Computed values

Within r2SCAN meta-GGA, N2Sc3Sn (P63/mmc) is found to have a theoretical band-gap energy of 0.00 eV.
Within r2SCAN meta-GGA, C3Ta2Zr (P-3m1) is found to have a G of 215 GPa and a Young's modulus of 522 GPa.